First-principles data

Q: What does PBE0-D3(BJ) give for the gas-phase reaction Nb(SiH3)F4 → NbF4 + SiH3?
A: The Nb-Si internuclear distance to the outgoing ligand in the undissociated reactant is 2.645 Å, the total Mayer-Wiberg bond order to the leaving ligand is 0.91, the relaxed bond stiffness (inverse compliance) of the bond being cleaved is 127 N/m, the q_Bader(leaving ligand) in the reactant is 0.01 e and the vertical bond dissociation energy, electronic energy only is 210 kJ mol⁻¹.